DFT results

Si on C's site near the interface of SiO2 on 4H-SiC(1-100), 0.7 Å into the 4H-SiC from interface 1, at a site bonded to 4 Si by TASK (remark: one site in one model; includes a wider rearrangement of the stack; the same calculation in HSE06 missed its lab check) => effective correlation energy U_eff at charge state +3 0.11 eV, effective correlation energy U_eff at charge state +2 0.91 eV